Simulation summary

Q: What does r2SCAN+U give for NaCoScCl6 (space group P-31c)?
A: The mean spins with what they induce (Co) is 3 μB.

Q: What does r2SCAN+rVV10 give for ZrW2O8 (zirconium tungstate) (space group P-3m1)?
A: The mean electron mass is 0.91 electron masses.